Simulation summary

Formula	Space group	Functional	Result
OsAl2	I4/mmm	r2SCAN+rVV10	density 9.85 g/cm³; energy above competing phases -98 meV/atom; cohesive energy 5.97 eV/atom
Zn3Sr2BaSi3	P-6m2	DFT-r2SCAN	density 4.40 g/cm³; energy above competing phases 19 meV/atom; cohesive energy 3.15 eV/atom; states at Fermi level 0.38 per eV per atom
Th9CN2	I4/mmm	DFT-PBE	density 11.63 g/cm³; energy above competing phases 25 meV/atom; cohesive energy 6.79 eV/atom; states at Fermi level 1.09 per eV per atom
KAg2F6	Aea2	DFT-r2SCAN	density 4.45 g/cm³; energy above competing phases 61 meV/atom; cohesive energy 2.98 eV/atom
Nb2SiTe4	P21/c	DFT-PBE	density 5.93 g/cm³; energy above competing phases -32 meV/atom; cohesive energy 4.53 eV/atom
NbRbOCl4	P4	DFT-r2SCAN	density 2.88 g/cm³; energy above competing phases 14 meV/atom; cohesive energy 4.22 eV/atom
IrLaGe2	Cmcm	DFT-r2SCAN	density 9.48 g/cm³; energy above competing phases -24 meV/atom; cohesive energy 5.60 eV/atom; states at Fermi level 0.45 per eV per atom
ZnBeF4	I-4	r2SCAN+rVV10	density 2.94 g/cm³; cohesive energy 4.47 eV/atom